Calculated properties

When the reaction O-[C6H15Si]* + MoCl5 → O-MoCl4* + [C6H15Si]Cl at a full inhibitor layer of (tert-butyl)(dimethylamino)dimethylsilane (bound by SiMe2(tBu)(NMe2) + H* → SiC6H15* + C2H7N; 2.1 per nm²) on amorphous SiO2 with 4.1 OH/nm² (lateral cell area: 1.45 nm²) is calculated with HSE06-D3(BJ)//r²SCAN+rVV10 (remark: not checked against measurements; a higher saddle may lie on the way; one patch of a glass that a learned potential made; the slab has a lower form), the TS energy relative to separated reactants is 2.40 eV and the E_a from the adsorbed state is 3.26 eV.